Computed values

r²SCAN gives 211 MAX phase Ti₂AlC a heat of formation of -0.8 eV per atom. HSE predicts that Ga2SnGeS6 in Fdd2 has a calculated energy band gap of 2.1 eV.